bismuth selenide (Bi$_2$Se$_3$) (Pnma, No. 62), (100) facet, 17.5 Å thick; PBEsol+D3; ionisation energy 5.3 eV